First-principles data

| Crystal | Space group | Theory | Result |
|---|---|---|---|
| B4P2AsSb | P-4m2 | r²SCAN | lattice constant a 3.368 angstrom; unit-cell parameter c 9.605 angstrom; mass per unit volume 4.600 g/cc; average nearest-neighbour interatomic distance 2.035 angstrom |
| A15 V3Al | - | rSCAN | volume 14 Å^3/atom |